Within r2SCAN, a (1 0 0)-oriented surface of HfSi<sub>4</sub>C<sub>5</sub> (space group I-4, #82) (d<sub>slab</sub> = 3.5 Å) is found to have a mean nearest-neighbour distance of 1.762 Å, a film thickness t from the outermost nuclear positions of 1.988 Å and a smallest interatomic separation of 1.311 Å.
Within PBE+D3(BJ), a 2D slab of indium phosphide (InP) (space group P4/nmm, #129) (4-layer-thick film) is found to have a mean nearest-neighbour distance of 2.678 Å, an out-of-plane distance between the outermost atoms of 15.74 Å and a mean spacing of neighbouring layers of 4.255 Å.
Within PBEsol, a 2D slab of Sb<sub>4</sub>SeS<sub>5</sub> is found to have a mean nearest-neighbour distance of 2.514 Å, an out-of-plane distance between the outermost atoms of 6.537 Å, a length of lattice vector a of 3.802 Å, a lattice parameter b of 13.96 Å, an average S nearest-neighbor distance of 2.504 Å and an average Se nearest-neighbor distance of 2.627 Å.
A (1 1 1)-oriented surface of tantalum (Ta) (space group Im-3m, #229) (d<sub>slab</sub> = 7.6 Å) was studied in PBEsol, where its mean nearest-neighbour distance equals 2.681 Å, its film thickness t from the outermost nuclear positions equals 6.019 Å and its smallest interatomic separation equals 2.598 Å.